Calculated properties

| Compound | Case | Functional | Remark | Result |
|---|---|---|---|---|
| amorphous SiO2 with 4.1×10¹⁴ OH/cm² | reaction O-[C3H9Si]* + MoO2Cl2 → O-MoOCl2(O[C3H9Si])* at a full inhibitor layer of (dimethylamino)trimethylsilane (bound by SiMe3(NMe2) + H* → SiC3H9* + C2H7N; 2.8 per nm²), cell footprint 1.45 nm², gas pressure set to 10 Pa | transition-state theory on rev-vdW-DF2//r²SCAN+rVV10 | not checked against measurements; an unconfirmed saddle; one patch of a glass that a learned potential made; the slab has a lower form; with estimated vibrations | log10 of the rate constant from the adsorbed state in s⁻¹ at 400 °C 0.7 |
| amorphous Si3N4 with surface densities of 4.3 NH2 and 4.3 NH per nm² | reaction ethanedithiol → C2H5S2* + H* (by S-H scission, opening one of the surface's Si-N bonds; ethanedithiol = 1,2-ethanedithiol), cell footprint 1.16 nm², gas pressure set to 10 Pa | transition-state theory on optB88-vdW//r²SCAN+rVV10 | r2SCAN+rVV10 missed its lab check on sticking probabilities; a lower path may exist; its edge-sharing tetrahedra may be unusually reactive; one patch of a glass that a learned potential made; the slab has a lower form; with estimated vibrations | log10 of the rate constant from the adsorbed state in s⁻¹ at 250 °C 5.3 |
| amorphous HfO2 with 6.7×10¹⁴ OH/cm² | reaction O-[C4H12NSi]* + HfCp2Me2 → O-Hf(C5H5)2Me* + [C4H12NSi]Me (HfCp2Me2 = bis(cyclopentadienyl)dimethylhafnium) at a full inhibitor layer of bis(dimethylamino)dimethylsilane (bound by SiMe2(NMe2)2 + H* → SiC4H12N* + C2H7N; 1.7 per nm²), less one molecule per cell,, cell footprint 1.19 nm², gas pressure set to 10 Pa | transition-state theory on optB88-vdW//r²SCAN+rVV10 | not checked against measurements; an unconfirmed saddle; one patch of a glass that a learned potential made; other bonds change too; with estimated vibrations | log10 of the rate constant from the adsorbed state in s⁻¹ at 250 °C -15.9 |
| amorphous Al2O3 with 7.2×10¹⁴ OH/cm² | reaction MoOF4 → MoOF3* + F* at a full inhibitor layer of acetic acid (bound by AcOH + OH* → C2H3O2* + H2O; 5.4 per nm²), less one molecule per cell,, cell footprint 1.11 nm², gas pressure set to 10 Pa | transition-state theory on optB88-vdW//r²SCAN+rVV10 | not checked against measurements; one patch of a glass that a learned potential made; the reference layer relaxed to a lower form; the slab has a lower form; with estimated vibrations | log10 of the rate constant from the adsorbed state in s⁻¹ at 400 °C 2.2 |
| clean (0001) facet of Ru | reaction Hf(NEtMe)4 → Hf(NEtMe)3* + NEtMe* (Hf(NEtMe)4 = tetrakis(ethylmethylamido)hafnium) at a full inhibitor layer of butylphosphonic acid (bound by BuPO3H2 → PC4H10O3* + ½ H2; 5.7 per nm²), less one molecule per cell,, cell footprint 1.57 nm², gas pressure set to 10 Pa | transition-state theory on rev-vdW-DF2//r²SCAN+rVV10 | not checked against measurements; a surface atom is drawn up, over an unknown barrier; from a constrained structure, not a true saddle; the reference layer relaxed to a lower form; with estimated vibrations | log10 of the rate constant from the adsorbed state in s⁻¹ at 250 °C -55.3 |
| Si(100)-(2×1), with one OH and one H on each dimer, and every OH on the same side of the row | reaction MoO2Cl2 → MoOCl2(H)* + O* (in which the surface's Si-Si bond parts, with what it took from the surface in brackets), 1.18 nm² cell, gas at 10 Pa | transition-state theory on optB88-vdW//r²SCAN+rVV10 | r2SCAN+rVV10 missed its lab check on sticking probabilities; with estimated vibrations | log10 of the rate constant from the adsorbed state in s⁻¹ at 250 °C 1.6 |
| clean (110) facet of W | reaction [S]* + SiH2(NEt2)2 → NEt2* + [S]SiH2(NEt2) (SiH2(NEt2)2 = bis(diethylamino)silane) at a full inhibitor layer of butanethiol (bound by BuSH → C4H9* + S* + ½ H2; 2.7 per nm²), cell footprint 1.48 nm², gas pressure set to 10 Pa | transition-state theory on rev-vdW-DF2//r²SCAN+rVV10 | not checked against measurements; from a constrained structure, not a true saddle; with estimated vibrations | log10 of the rate constant from the adsorbed state in s⁻¹ at 250 °C -18.2 |
| a-Si2N2O (NH2: 1.7 nm⁻², OH: 3.4 nm⁻², NH: 3.4 nm⁻²) | reaction O-H* + PCl3 → O-PCl2* + HCl, cell footprint 1.18 nm², gas pressure set to 10 Pa | transition-state theory on optB88-vdW//r²SCAN+rVV10 | r2SCAN+rVV10 missed its lab check on sticking probabilities; its edge-sharing tetrahedra may be unusually reactive; one patch of a glass that a learned potential made; the slab has a lower form; with estimated vibrations | log10 of the rate constant from the adsorbed state in s⁻¹ at 250 °C 1.7 |